DFT results

formula  symmetry  functional  remark  result
ZrHf2Se5Te  No. 8  SOGGA  -  calculated bandgap 0.00 eV
In2MgSeS3  No. 1  r2SCAN+D4  without LO-TO splitting  maximum zone-center phonon frequency (no LO-TO splitting) 351 1/cm